When Au₅Cu (No. 123) is calculated with HSE (remark: without LO-TO splitting), the highest optical phonon frequency at Γ is 183 1/cm.

We ran HSE on Ta3Au2 (I4/mmm) (remark: without LO-TO splitting) and found that its highest optical phonon frequency at Γ is 186 1/cm.